ordered Mg0.375Cd0.375Zn0.25S in No. 81, neutral zinc vacancy defect (site 1 of 2), supercell size: 32 atoms | PBEsol (remark: doubtful: the moment doesn't fit the electron count, so bands are partly filled on this k-mesh) | net magnetic moment of the simulation cell (spin only): 0.569 μB | maximum site-projected spin moment: 0.068 μB